DFT results

We ran r2SCAN on PtAl intermetallic (Pm-3m) (using the PtCu cell parameters) and found that its average nearest-neighbor distance ⟨dNN⟩ is 2.591 Å and its average distance from the Al site to its 8 nearest neighbors is 2.591 Å.
We ran WC on copper manganese zirconium telluride (Cu2MnZrTe4) (Fmm2) (remark: doubtful: it includes the strain energy of another functional's geometry) and found that its E_form is -0.10 eV atom⁻¹.
When copper mercury lead telluride (Cu2HgPbTe4) (I-42m) is calculated with r2SCAN, the N(E) within ~0.4 eV of EF is 0.331 states/eV per atom.
When lanthanum zinc silicide (LaZnSi) (I41md) is calculated with PBEsol, the average volume per atom is 21.7 Å³ per atom.
When D022 TaAl3 (I4/mmm) (+2.25% shear strain between [100] and [001]) is calculated with EAM (force field), the lowest zone-centre optic mode frequency (negative when imaginary) is 111.3 1/cm.
We ran r2SCAN on Zr5TaIr2 (P-4m2) and found that its E_form is -0.46 eV atom⁻¹.
When IrPTe (Pca21) is calculated with HSE06, the calculated band gap Eg is 1.37 eV.
We ran r2SCAN+D3(BJ) on Ti3S4Se2 (P3m1) (on the lattice of Hf3S4Se2) and found that its lowest zone-centre optic mode frequency (negative when imaginary) is -42.87 1/cm.
When Cu3AlNi2 (P3m1) is calculated with PBEsol+SOC (remark: doubtful), the magnetization M is 0.05 μB/atom.
When barium niobium tin oxide (Ba2NbSnO6) (Fm-3m) is calculated with r2SCAN, the average volume per atom is 14.9 Å³ per atom.
We ran mBJ on strontium gold phosphide (SrAuP) (P63/mmc) and found that its calculated band gap Eg is 0.00 eV.
When yttrium titanium nitride (YTiN2) (R-3m) (using the YHfN2 cell parameters) is calculated with r2SCAN, the lowest zone-centre optic mode frequency (negative when imaginary) is 120.3 1/cm.